DFT results

Task: estimate the ωB97X-D3(BJ) result for the reactant complex of the gas-phase protolysis Hf(CH3O)3(OH) + H2O → Hf(CH3O)2(OH)2 + CH3OH (singlet).
Answer: H-O bond distance (bond that forms during the reaction) 2.17 Å and hydrogen-oxygen bond order from Mayer analysis for the bond that the reaction forms 0.03

Task: estimate the PBE0-D3(BJ)//ωB97X-D3(BJ) result for the gas-phase dissociative electron attachment e⁻ + BMe2(acac) → BMe(acac)⁻ + CH3 (acac: acetylacetonato) (remark: not checked against measurements).
Answer: thermochemical threshold Eth(0 K) 2.35 eV

Task: estimate the PBEsol result for Ga₂S₂Se monolayer, α-In₂Se₃ structure, sulfur-gallium-sulfur-gallium-selenium from the bottom (reversed form, fourfold metal above, in the cell of the polar form with fourfold metal below) (remark: not checked against measurements).
Answer: ΔE_tot w.r.t. the polar polymorph 30.30 meV per 5-atom cell and electric potential of the vacuum above relative to the vacuum below 1.621 V

Q: What does transition-state theory with Eckart tunneling on PW6B95-D3(BJ)//ωB97X-D3(BJ) give for the gas-phase ligand exchange Rh(CH2CHCH2)3 + Zn(C2H5)2 → Rh(CH2CHCH2)2(C2H5) + Zn(CH2CHCH2)(C2H5) (remark: not checked against measurements; part of the path wasn't followed, so the barrier may be higher; a lower saddle may exist)?
A: The log10 of the high-pressure-limit rate constant (cm³ molecule⁻¹ s⁻¹) at 100 °C is -20.7, the log10 of the high-pressure-limit rate constant (cm³ molecule⁻¹ s⁻¹) at 200 °C is -19.9, the log10 of the high-pressure-limit rate constant (cm³ molecule⁻¹ s⁻¹) at 300 °C is -19.3 and the log10 of the high-pressure-limit rate constant (cm³ molecule⁻¹ s⁻¹) at 400 °C is -18.9.

Task: estimate the harmonic transition-state theory on rev-vdW-DF2 result for the reaction Rh(cyclo[CH2CHCHCHCHCH])(MeCp)* → Rh(MeCp)* + cyclo[CH2CHCHCHCHCH]* on Rh(111) (remark: this method missed its lab check on barriers; an adsorbate's ring lies on the surface, and has nearly left its metal; the barrier may be too low, as DFT didn't follow the whole path; the barrier may be far too high, as the path may not begin at the reactant's lowest pose).
Answer: log10(kf/s⁻¹) at 200 °C 6.3, log10(kf/s⁻¹) at 300 °C 7.5 and log10(kf/s⁻¹) at 400 °C 8.3

Q: What does ωB97M-V/SMD//B3LYP-D4 give for OH⁻-mediated In–P bond scission in the InP model cluster In(OH)₂(H₂O)-PH₂ in water (+1 explicit H2O, [etchant] = 1 M, hydrolytic route) (remark: this method missed its lab check; the metal has fewer neighbors than in many solids, so may react far more easily than its film; the metal may hold too few waters; with so few waters the barrier may be far off; ωB97M-V's barriers on metals are below measured ones)?
A: The gas-phase electronic term ΔE‡_gas of the Gibbs energy of activation at 25 °C is 160.4 kJ mol⁻¹, the continuum solvation contribution to ΔG‡ at 25 °C is -43.7 kJ mol⁻¹, the ZPE part of the Gibbs barrier (25 °C) is -9.0 kJ mol⁻¹, the thermal enthalpy contribution to ΔG‡ at 25 °C is 3.0 kJ mol⁻¹ and the entropy term (-TΔS) of the free energy barrier at 25 °C is -6.3 kJ mol⁻¹.

Task: estimate the HSE06 result for substitutional Bi complexed with substitutional Bi (Bi_Ge–Bi_Ge) in diamond-cubic Ge in #227 (lowest-energy structure taken separately for each charge) (remark: the pair may not be bound).
Answer: ε(+2/0) − E_VBM at ΔV/V = -1.5% (hydrostatic) 0.419 eV, ε(+2/0) − E_VBM at ΔV/V = +1.5% (hydrostatic) 0.442 eV, defect level (+2/0) above Ev with -2% biaxial strain in the (001) plane, in the energetically preferred orientation 0.302 eV, defect level (+2/0) above Ev with +2% biaxial strain in the (001) plane, in the energetically preferred orientation 0.265 eV, ε(+2/0) − E_VBM for the lowest-energy orientation under [110] uniaxial stress at -1% strain 0.355 eV and ε(+2/0) − E_VBM for the lowest-energy orientation under [110] uniaxial stress at +1% strain 0.389 eV

Task: estimate the r²SCAN+rVV10 with HSE06 band edges result for F on Te's site in zinc-blende CdTe in F-43m (in the growth that favours it most, with chemical potentials relative to the elements of -3.8 eV for F and -1.03 eV for Te) (remark: not checked against measurements).
Answer: charge-state +1 formation energy (EF at the VB maximum) 0.57 eV, charge-state 0 formation energy (EF at the VB maximum) 2.05 eV, charge-state -1 formation energy (EF at the VB maximum) 2.91 eV and formation energy ΔEf with the Fermi level at the center of the bandgap 1.36 eV

Task: estimate the HSE06 on r²SCAN geometries result for an O atom (bonded to 1 In and 2 Ga; to 1 In and 3 Ga without the defect; 2.60 Å from the defect) at an O vacancy (charge +2; the missing O was bonded to 2 In and 2 Ga; nearest metals Ga at 2.0 Å, Ga at 2.1 Å, In at 2.4 Å, In at 2.5 Å and Ga at 3.2 Å) in amorphous In-Ga oxide (In:Ga = 1:1) (remark: such values missed their lab check; a learned potential made the glass).
Answer: oxygen-17 quadrupolar coupling C_Q 5.08 MHz

Q: What does r²SCAN give for an O atom (bonded to 2 In and 2 Zn; 2.71 Å from the defect) at interstitial H (charge -1; as H on metal; nearest metals Zn at 1.6 Å, Zn at 1.6 Å, In at 2.9 Å, In at 2.9 Å and In at 3.2 Å) in amorphous In-Zn oxide (In:Zn = 1:1) (remark: not checked against measurements; a learned potential made the glass; usually not the lowest form at this charge; includes a lasting rearrangement of the glass; without the cell's charged background, about 0.2 eV higher per unit of positive charge; with the core hole its sign may differ)?
A: The initial-state O 1s core-level binding energy shift relative to the O average in the defect-free film is -0.41 eV and the O 1s binding energy shift in the initial-state approximation, relative to the same atom without the defect is -0.29 eV.

Task: estimate the r²SCAN result for a Zn atom (bonded to 3 O; to 4 O without the defect; 2.27 Å from the defect) at an O vacancy (charge +2; the missing O was bonded to 1 Ga and 3 Zn; nearest metals Zn at 2.2 Å, Zn at 2.3 Å, Zn at 2.3 Å, Ga at 2.7 Å and Zn at 3.2 Å) in amorphous oxide with a metal composition of In:Ga:Zn = 1:1:2 (remark: not checked against measurements; a learned potential made the glass; without the cell's charged background, about 0.2 eV higher per unit of positive charge; with the core hole its sign may differ).
Answer: initial-state Zn 1s core-level binding energy shift relative to the Zn average in the defect-free film 1.06 eV and Zn 1s binding energy shift in the initial-state approximation, relative to the same atom without the defect 0.96 eV

Q: What does PBEsol give for the band of the Pt-C stretch of CH3 bonded to Pt (one mode per cell) at the reacting site after the step Pt(MeCp)Me3 → Pt(MeCp)Me2* + Me* on Ru(0001), with a quarter layer of O in hcp hollows (2×2) (1.0 nm² cell) (remark: such values missed their lab check in r2SCAN+rVV10; the product may have lower forms)?
A: The harmonic vibrational frequency is 527 1/cm.

Task: estimate the LAK on r²SCAN geometries result for a Zn atom (with a share of the trapped electrons; neighbours O at 1.97, 2.06 and 2.10 Å; nearest metal Ga at 2.45 Å; 2.72 Å from the defect) at interstitial H (charge -1; as a hydroxyl; nearest metals Zn at 2.6 Å, Zn at 2.7 Å, In at 3.0 Å, Ga at 3.5 Å and In at 3.8 Å) in amorphous InGaZnO4 of low density (4.75 g/cm³) (remark: such values missed their lab check; a learned potential made the glass; the structure isn't a minimum in HSE06; metals trap two of the electrons, and in HSE06 such forms are almost never as stable as charge +1; includes a lasting rearrangement of the glass).
Answer: ⁶⁷Zn NMR quadrupolar coupling parameter C_Q 24.6 MHz and quadrupole asymmetry parameter η 0.72

Task: estimate the PW6B95-D3(BJ)//ωB97X-D3(BJ) result for the ligand redistribution Ru(CH₃)F₄(g) + Al(CH₃)₃(g) → Ru(CH₃)₂F₃(g) + Al(CH₃)₂F(g) (remark: not checked against measurements).
Answer: ΔH of reaction at 298 K -140.0 kJ mol⁻¹

Task: estimate the ωB97M-V/SMD//B3LYP-D4 result for the aqueous-phase hydrolysis of the Si-O linkage by H₃O⁺ in the SiF₃-OSi(OH)₃ cluster representing SiO₂ (no further explicit waters, etchant at 1 mol/L, associative path) (remark: this method missed its lab check; with so few waters the separated reactants lie too high, so the etchant seems too reactive).
Answer: electronic energy of the pre-reaction complex with respect to the separated reactants -33.4 kJ mol⁻¹, TS1 electronic energy relative to infinitely separated reactants (Si-O bond forming, H transferring) 71.0 kJ mol⁻¹, relative electronic energy of the adduct intermediate (separated reactants set to zero) 21.9 kJ mol⁻¹, ΔE(TS2, Si–O cleavage + H transfer) vs. separated reactants 40.5 kJ mol⁻¹ and ΔE_elec of the product complex vs. separated reactants 18.9 kJ mol⁻¹

Task: estimate the PBEsol ΔSCF on r²SCAN+rVV10 geometries result for a C atom (bonded to 2 H, C and Zn) of intact adsorbed ZnEt2 on bare W(110) surface (coverage 0.88 × 10¹⁴ cm⁻²) (remark: not checked against measurements; at best metastable, as a reacted form is lower).
Answer: core-level C 1s binding-energy shift (relative to C bonded to 2 H, C and Zn in gaseous ZnEt2, after adding the adsorbate-free surface's work function) -1.52 eV

Q: What does LDA give for polar orthorhombic (Pca21) Hf0.75Zr0.25O2 with Al on 6.25% of the cation sites and compensating vacancies on 1.56% of the O sites (stress-free, one quasi-random Hf23Zr7Al2O63 cell, uniform polarization reversal through the tetragonal structure) (remark: not checked against measurements; the tetragonal structure is distorted)?
A: The polarization switching barrier is 54.7 meV per formula unit, the energy of the switched state referenced to the as-built state, dopants staying on the same sites is 36.9 meV per formula unit and the Ps = ΔP/2 along the c axis is 47.9 μC/cm2.

Q: What does r²SCAN give for P bound to the Si vacancy in titanium silicide TiSi in #62 (P with 2 Si and 7 Ti neighbors)?
A: The minimum P-Si distance is 2.42 Å, the minimum P-Ti distance is 2.52 Å and the off-centre distance of phosphorus from the closest ideal silicon site (vacated) is 0.01 Å.

Task: estimate the HSE06 result for substitutional Ag on the Zn site complexed with substitutional N on the O site (Ag_Zn–N_O) in wurtzite ZnO (charge +2, spin 1, about Cs symmetry, nucleus: O with 3 Zn at 1.92 to 1.94 Å and 1 Ag at 2.25 Å, 3.24 Å from the atom with the most spin, mean of 2 alike).
Answer: site-projected net spin of p character (PAW sphere) 0.028 electrons

Task: estimate the HSE06 result for substitutional Sn on the Zr site (Sn_Zr) in monoclinic ZrO₂ (charge -1, spin 1/2, about C1 symmetry, nucleus: Zr with 7 O at 2.07 to 2.27 Å, 3.52 Å from the atom with the most spin) (remark: this charge is never the stable one; the isotropic part is numerically unsure by about 3 MHz; the isotropic part lacks core polarization).
Answer: isotropic ⁹¹Zr HFCC 4.02 MHz

Task: estimate the r²SCAN on r²SCAN+rVV10 geometries result for the adsorbed product of the step TiCl4 → TiCl3* + Cl* on bare InP(110) (coverage 0.68 per nm²) (remark: the product may have lower forms).
Answer: adsorbate-induced vacuum level shift relative to the adsorbate-free surface 0.27 eV

Q: What does HSE06 ΔSCF on r²SCAN geometries give for an In atom (neighbours O at 2.16, 2.22, 2.29, 2.30 and 2.36 Å; H at 1.80 Å; nearest metal In at 3.29 Å; 1.8 Å from the defect) at interstitial H (charge -1; as H on metal; nearest metals In at 1.8 Å, In at 2.2 Å, In at 2.8 Å, Ga at 3.6 Å and In at 3.6 Å) in amorphous oxide with a metal composition of In:Ga:Zn = 3:1:1 (remark: not checked against measurements; a learned potential made the glass; the structure isn't a minimum in HSE06; usually not the lowest form at this charge; includes a lasting rearrangement of the glass; without the cell's charged background, about 0.2 eV higher per unit of positive charge)?
A: The In 3d core-level binding energy shift relative to the In average in the defect-free film is -0.02 eV.

Task: estimate the rev-vdW-DF2 result for the reaction Ti(N(CH3)2)3(Cp)* → Ti(CH3NCH2)(N(CH3)2)2(Cp)* + H* on Si/Ti-terminated C54-TiSi2(131) (axes a < b < c) (remark: this method missed its lab check; the barrier may be too low, as DFT didn't follow the whole path).
Answer: Ea,app (from the gas-phase reactant) -1.06 eV

Task: estimate the r²SCAN+rVV10 result for the reaction Si-O + CH3OH → Si-OCH3 + H-O of one molecule with one Si-O bond in organosilicate glass (SiCOH) with CH3/Si = 1 (Si₂₂C₂₂O₃₃H₆₆ model) (at one 1.63 Å bond picked for a low transition state, with the attacked Si bonded to 3 O and 1 C, and the leaving O to 2 Si at an angle of 132° to the bond, before the molecule comes) (remark: the glass is a bond-switching model).
Answer: atoms-in-molecules (AIM) charge on the Si undergoing attack 3.16 e and net Bader charge on the departing O -1.64 e